Simulation summary

At the HISS level, a Ga vacancy with added 3 H near the interface of SiO2 on the polar faces of GaN (in the GaN, 3.3 Å away from interface 1 with SiO₂, gallium face (0001)) (remark: one site in one model; the defect moves or rebonds away from this site; not checked against measurements) shows a binding energy of 3 H atoms with respect to free atoms, positive for bound, Fermi level at the GaN valence-band edge of 11.86 eV.